First-principles data

1. barium ditelluride [No. 140], electrons: r2SCAN+SOC (remark: The undoped crystal's own electrons and holes change the coefficient by 10 μV/K or more up to 10¹⁸ per cm³ at 600 K and up to 10¹⁹ at 900 K, and the second set's often at heavier doping and lower temperature too. Those values hang on the gap, and on giving electrons and holes the same relaxation time. r2SCAN usually makes a gap too narrow. HSE06 gives these bands a gap of 1.06 eV) Seebeck coefficient α for a doping density of 1e+18/cm³ at 900 K -157 uV/K, Seebeck coefficient α for a doping density of 1e+19/cm³ at 900 K -500 uV/K, Seebeck coefficient α for a doping density of 1e+20/cm³ at 900 K -354 uV/K, Seebeck coefficient α for a doping density of 1e+21/cm³ at 900 K -171 uV/K
2. zinc-blende gallium antimonide [No. 216], holes: HSE06+SOC Seebeck coefficient α for a doping density of 1e+18/cm³ at 900 K 315 uV/K, Seebeck coefficient α for a doping density of 1e+19/cm³ at 900 K 344 uV/K, Seebeck coefficient α for a doping density of 1e+20/cm³ at 900 K 172 uV/K
3. molybdenum trioxide [No. 7], holes: HSE06+SOC Seebeck coefficient α for a doping density of 1e+18/cm³ at 900 K 866 uV/K, Seebeck coefficient α for a doping density of 1e+19/cm³ at 900 K 668 uV/K, Seebeck coefficient α for a doping density of 1e+20/cm³ at 900 K 470 uV/K, Seebeck coefficient α for a doping density of 1e+21/cm³ at 900 K 272 uV/K
4. SmRh3C [No. 221], electrons: r2SCAN+SOC (remark: The undoped crystal's own electrons and holes change the coefficient by 10 μV/K or more up to 10²¹ per cm³ at 300 K, up to 10²¹ at 600 K and up to 10²¹ at 900 K, and the second set's often at heavier doping and lower temperature too. Those values hang on the overlap, and on giving electrons and holes the same relaxation time. r2SCAN can close a real gap. In the DFT code and without spin-orbit coupling, HSE06 gives these bands no gap) Seebeck coefficient α for a doping density of 1e+18/cm³ at 900 K -12 uV/K, Seebeck coefficient α for a doping density of 1e+19/cm³ at 900 K -12 uV/K, Seebeck coefficient α for a doping density of 1e+20/cm³ at 900 K -14 uV/K, Seebeck coefficient α for a doping density of 1e+21/cm³ at 900 K -22 uV/K
5. Mg5Pd10Si16 [F-43m], electrons: r2SCAN+SOC (remark: The undoped crystal's own electrons and holes change the coefficient by 10 μV/K or more up to 10²¹ per cm³ at 300 K, up to 10²¹ at 600 K and up to 10²¹ at 900 K, and the second set's often at heavier doping and lower temperature too. Those values hang on the overlap, and on giving electrons and holes the same relaxation time. HSE06 gives these bands no gap) Seebeck coefficient α for a doping density of 1e+18/cm³ at 900 K -44 uV/K, Seebeck coefficient α for a doping density of 1e+19/cm³ at 900 K -44 uV/K, Seebeck coefficient α for a doping density of 1e+20/cm³ at 900 K -45 uV/K, Seebeck coefficient α for a doping density of 1e+21/cm³ at 900 K -44 uV/K
6. post-aragonite strontium carbonate, electrons: r2SCAN+SOC Seebeck coefficient α for a doping density of 1e+18/cm³ at 900 K -876 uV/K, Seebeck coefficient α for a doping density of 1e+19/cm³ at 900 K -677 uV/K, Seebeck coefficient α for a doping density of 1e+20/cm³ at 900 K -479 uV/K, Seebeck coefficient α for a doping density of 1e+21/cm³ at 900 K -280 uV/K
7. AgMoO3F [No. 11], holes: r2SCAN+SOC Seebeck coefficient α for a doping density of 1e+18/cm³ at 900 K 863 uV/K, Seebeck coefficient α for a doping density of 1e+19/cm³ at 900 K 665 uV/K, Seebeck coefficient α for a doping density of 1e+20/cm³ at 900 K 466 uV/K, Seebeck coefficient α for a doping density of 1e+21/cm³ at 900 K 268 uV/K
8. RbTlO2 [R-3m], electrons: HSE06+SOC Seebeck coefficient α for a doping density of 1e+18/cm³ at 900 K -486 uV/K, Seebeck coefficient α for a doping density of 1e+19/cm³ at 900 K -291 uV/K, Seebeck coefficient α for a doping density of 1e+20/cm³ at 900 K -121 uV/K
9. hafnium indium carbide MAX phase, electrons: r2SCAN+SOC (remark: The undoped crystal's own electrons and holes change the coefficient by 10 μV/K or more up to 10²¹ per cm³ at 300 K, up to 10²¹ at 600 K and up to 10²¹ at 900 K, and the second set's often at heavier doping and lower temperature too. Those values, of which some even have their sign reversed, hang on the overlap, and on giving electrons and holes the same relaxation time. r2SCAN can close a real gap) Seebeck coefficient α for a doping density of 1e+18/cm³ at 900 K 7 uV/K, Seebeck coefficient α for a doping density of 1e+19/cm³ at 900 K 7 uV/K, Seebeck coefficient α for a doping density of 1e+20/cm³ at 900 K 7 uV/K, Seebeck coefficient α for a doping density of 1e+21/cm³ at 900 K 7 uV/K
10. Ca2GeSiN4 [No. 82], electrons: r2SCAN+SOC Seebeck coefficient α for a doping density of 1e+18/cm³ at 900 K -753 uV/K, Seebeck coefficient α for a doping density of 1e+19/cm³ at 900 K -556 uV/K, Seebeck coefficient α for a doping density of 1e+20/cm³ at 900 K -366 uV/K, Seebeck coefficient α for a doping density of 1e+21/cm³ at 900 K -205 uV/K
11. Ca6ZrO8 [No. 225], electrons: HSE06+SOC Seebeck coefficient α for a doping density of 1e+18/cm³ at 900 K -703 uV/K, Seebeck coefficient α for a doping density of 1e+19/cm³ at 900 K -504 uV/K, Seebeck coefficient α for a doping density of 1e+20/cm³ at 900 K -309 uV/K, Seebeck coefficient α for a doping density of 1e+21/cm³ at 900 K -132 uV/K
12. MgAl2Si2 [P-3m1], electrons: HSE06+SOC Seebeck coefficient α for a doping density of 1e+18/cm³ at 900 K -41 uV/K, Seebeck coefficient α for a doping density of 1e+19/cm³ at 900 K -41 uV/K, Seebeck coefficient α for a doping density of 1e+20/cm³ at 900 K -49 uV/K, Seebeck coefficient α for a doping density of 1e+21/cm³ at 900 K -80 uV/K
13. InSiTe [No. 166], electrons: r2SCAN+SOC (remark: The undoped crystal's own electrons and holes change the coefficient by 10 μV/K or more up to 10¹⁸ per cm³ at 600 K and up to 10¹⁹ at 900 K, and the second set's often at heavier doping and lower temperature too. Those values hang on the gap, and on giving electrons and holes the same relaxation time. r2SCAN usually makes a gap too narrow. HSE06 gives these bands a gap of 0.78 eV) Seebeck coefficient α for a doping density of 1e+18/cm³ at 900 K -209 uV/K, Seebeck coefficient α for a doping density of 1e+19/cm³ at 900 K -392 uV/K, Seebeck coefficient α for a doping density of 1e+20/cm³ at 900 K -246 uV/K, Seebeck coefficient α for a doping density of 1e+21/cm³ at 900 K -100 uV/K
14. ringwoodite (magnesium orthosilicate), electrons: HSE06+SOC Seebeck coefficient α for a doping density of 1e+18/cm³ at 900 K -518 uV/K, Seebeck coefficient α for a doping density of 1e+19/cm³ at 900 K -322 uV/K, Seebeck coefficient α for a doping density of 1e+20/cm³ at 900 K -143 uV/K
15. PtGeSe3 [No. 12], holes: HSE06+SOC Seebeck coefficient α for a doping density of 1e+18/cm³ at 900 K 614 uV/K, Seebeck coefficient α for a doping density of 1e+19/cm³ at 900 K 417 uV/K, Seebeck coefficient α for a doping density of 1e+20/cm³ at 900 K 224 uV/K, Seebeck coefficient α for a doping density of 1e+21/cm³ at 900 K 72 uV/K
16. okayamalite (Ca2SiB2O7), electrons: r2SCAN+SOC Seebeck coefficient α for a doping density of 1e+18/cm³ at 900 K -578 uV/K, Seebeck coefficient α for a doping density of 1e+19/cm³ at 900 K -381 uV/K, Seebeck coefficient α for a doping density of 1e+20/cm³ at 900 K -195 uV/K, Seebeck coefficient α for a doping density of 1e+21/cm³ at 900 K -75 uV/K
17. Y6PdBr10 [P-1], electrons: r2SCAN+SOC (remark: The undoped crystal's own electrons and holes change the coefficient by 10 μV/K or more up to 10¹⁹ per cm³ at 600 K and up to 10²⁰ at 900 K, and the second set's often at heavier doping and lower temperature too. Those values hang on the gap, and on giving electrons and holes the same relaxation time. r2SCAN usually makes a gap too narrow. HSE06 gives these bands a gap of 0.72 eV) Seebeck coefficient α for a doping density of 1e+18/cm³ at 900 K -225 uV/K, Seebeck coefficient α for a doping density of 1e+19/cm³ at 900 K -268 uV/K, Seebeck coefficient α for a doping density of 1e+20/cm³ at 900 K -281 uV/K, Seebeck coefficient α for a doping density of 1e+21/cm³ at 900 K -109 uV/K
18. fluorite-type lead fluoride, electrons: HSE06+SOC Seebeck coefficient α for a doping density of 1e+18/cm³ at 900 K -726 uV/K, Seebeck coefficient α for a doping density of 1e+19/cm³ at 900 K -528 uV/K, Seebeck coefficient α for a doping density of 1e+20/cm³ at 900 K -331 uV/K, Seebeck coefficient α for a doping density of 1e+21/cm³ at 900 K -149 uV/K
19. YSc3O6 [No. 11], electrons: HSE06+SOC Seebeck coefficient α for a doping density of 1e+18/cm³ at 900 K -629 uV/K, Seebeck coefficient α for a doping density of 1e+19/cm³ at 900 K -431 uV/K, Seebeck coefficient α for a doping density of 1e+20/cm³ at 900 K -237 uV/K, Seebeck coefficient α for a doping density of 1e+21/cm³ at 900 K -66 uV/K
20. Ba2ZnSbN [P21/m], electrons: HSE06+SOC Seebeck coefficient α for a doping density of 1e+18/cm³ at 900 K -348 uV/K, Seebeck coefficient α for a doping density of 1e+19/cm³ at 900 K -495 uV/K, Seebeck coefficient α for a doping density of 1e+20/cm³ at 900 K -304 uV/K, Seebeck coefficient α for a doping density of 1e+21/cm³ at 900 K -121 uV/K
21. AgZnInTe3 [No. 8], electrons: HSE06+SOC Seebeck coefficient α for a doping density of 1e+18/cm³ at 900 K -371 uV/K, Seebeck coefficient α for a doping density of 1e+19/cm³ at 900 K -202 uV/K, Seebeck coefficient α for a doping density of 1e+20/cm³ at 900 K -129 uV/K
22. hafnium pyrovanadate [No. 205], electrons: r2SCAN+SOC Seebeck coefficient α for a doping density of 1e+18/cm³ at 900 K -729 uV/K, Seebeck coefficient α for a doping density of 1e+19/cm³ at 900 K -531 uV/K, Seebeck coefficient α for a doping density of 1e+20/cm³ at 900 K -334 uV/K, Seebeck coefficient α for a doping density of 1e+21/cm³ at 900 K -147 uV/K
23. MgInAlS4 [No. 82], electrons: HSE06+SOC Seebeck coefficient α for a doping density of 1e+18/cm³ at 900 K -487 uV/K, Seebeck coefficient α for a doping density of 1e+19/cm³ at 900 K -292 uV/K, Seebeck coefficient α for a doping density of 1e+20/cm³ at 900 K -123 uV/K
24. C18H26K2N2O4S4 [P-1], holes: HSE06+SOC (remark: The holes are so heavy that they may hop rather than move in bands, which the calculation assumes) Seebeck coefficient α for a doping density of 1e+18/cm³ at 900 K 755 uV/K, Seebeck coefficient α for a doping density of 1e+19/cm³ at 900 K 556 uV/K, Seebeck coefficient α for a doping density of 1e+20/cm³ at 900 K 358 uV/K, Seebeck coefficient α for a doping density of 1e+21/cm³ at 900 K 155 uV/K